Compound; System; Theory; Remark; ¹⁷O QCC (C_Q) [MHz]
amorphous InGaZnO4 (cooled at 3 K/ps); "O atom (bonded to 1 Ga and 3 Zn; 2.75 Å from the defect) at interstitial H (charge -1; as H on metal; nearest metals Zn at 1.8 Å, In at 2.0 Å, Zn at 2.1 Å, Ga at 3.1 Å and Ga at 3.4 Å)"; LAK on r²SCAN geometries; "such values missed their lab check; a learned potential made the glass; usually not the lowest form at this charge; includes a lasting rearrangement of the glass"; 2.58